Simulation summary

At the RPBE at r2SCAN's lattice level, Sc on Ga's site next to Si on Ga's site in wurtzite GaN (space group P63mc) (charge +1, C1 symmetry) shows an average distance between the defect Si atom and 4 neighboring N atoms of 1.775 Å.